Computed values

hafnium gallium carbide (Hf3GaC) (space group Cmcm, no. 63), (150) surface | r2SCAN | surface energy γ: 2.2 J/m2
Y-Ni-In compound Y2NiIn8 (space group P4/mmm, no. 123), (113) surface | RPBE | N adsorption energy (RPBE): -0.34 eV